Calculated properties

Calculations on a neutral In-on-Mg antisite in tetragonal InHfMg2 (P4/mmm, no. 123) (32-atom cell, μ_i = μ_i(pure element)) with r²SCAN+D3(BJ) (remark: doubtful: it includes the strain energy of another functional's geometry) yield a formation energy of -0.53 eV. With MACE-MPA-0 (machine-learned potential), we obtain for a neutral vacant N site (site 2 of 2) in rhombohedral Ga3N2P (R3, no. 146) (24-atom cell, μ_i = μ_i(pure element)) a formation energy of 1.38 eV. Calculations on a neutral vacant Si site (site 1 of 7) in rhombohedral ordered Ge0.0625Si0.9375 (R3, no. 146) (Si-rich limit, 32-atom supercell) with GGA-PBEsol yield a formation energy of 1.64 eV. Calculations on a neutral vacant O site (next to 1 Co) in orthorhombic CoTiSr4O8 (Cmmm, no. 65) (28-atom cell, μ_i = μ_i(pure element)) with SOGGA (remark: doubtful: it includes the strain energy of another functional's geometry) yield a formation energy of 2.92 eV. With OFR2, we obtain for a neutral Hf-on-Pt antisite in monoclinic Pt2SnHfSe8 (C2/m, no. 12) (24-atom cell, μ_i = μ_i(pure element)) (remark: doubtful: it includes the strain energy of another functional's geometry) a formation energy of -2.03 eV. With r²SCAN, we obtain for a neutral Ga interstitial in In4Ga2AlAs7 (Cm) (42-atom cell, from the pure elements) a formation energy of 2.64 eV. With MACE-MPA-0 (machine-learned potential), we obtain for a neutral Nb-on-Fe antisite (next to 6 Fe, 4 Nb and 2 Y) in trigonal Fe8Nb3Y (P3m1, no. 156) (36-atom cell, μ_i = μ_i(pure element)) a formation energy of 0.80 eV. Calculations on a neutral Ru vacancy (next to 3 Mo, 3 Ni and 6 Ru) in MoRu3Ni4 (Cm) (24-atom cell, from the pure elements) with PET-OMat-S (machine-learned potential) yield a formation energy of 1.73 eV. Calculations on a neutral vacant Po site in NiAs-type nickel polonide (Ni-rich limit, 32-atom supercell) with AM05 (remark: doubtful: it includes the strain energy of another functional's geometry) yield a formation energy of 1.74 eV. With PET-OMAD-S (machine-learned potential), we obtain for a neutral Bi vacancy (site 1 of 4) in Ca4Ag3Bi8 (P-4m2) (30-atom cell, from the pure elements) a formation energy of 0.79 eV. With SevenNet-l3i5+D3(BJ) (machine-learned potential), we obtain for a neutral Se-on-Te antisite (site 6 of 8) in trigonal Bi4Sb2SeTe8 (P3m1, no. 156) (45-atom cell, μ_i = μ_i(pure element)) a formation energy of -0.20 eV. Calculations on a neutral vacant Ir site (site 2 of 3) in orthorhombic Ir5Sc2B4 (Fmmm, no. 69) (33-atom cell, μ_i = μ_i(pure element)) with HSE06 (remark: doubtful: it includes the strain energy of another functional's geometry) yield a formation energy of 3.24 eV. With GGA-PBEsol, we obtain for a neutral Sn-on-Se antisite (next to 1 In and 5 Sn) in tetragonal Sn3InSe4 (P4/mmm, no. 123) (32-atom cell, μ_i = μ_i(pure element)) a formation energy of 1.51 eV. With r²SCAN, we obtain for a neutral vacant S site in tavorite FeLiSO4F (32-atom cell, μ_i = μ_i(pure element)) (remark: doubtful) a formation energy of 5.58 eV. Calculations on a neutral vacant Mg site (next to 2 In and 10 Mg) in tetragonal InMg8 (I4/mmm, no. 139) (Mg-rich limit, 27-atom supercell) with GGA-PBEsol yield a formation energy of 0.87 eV. With r²SCAN+D4, we obtain for a neutral vacant Fr site in orthorhombic Na2FrP (Pmmn, no. 59) (32-atom cell, μ_i = μ_i(pure element)) a formation energy of 1.66 eV.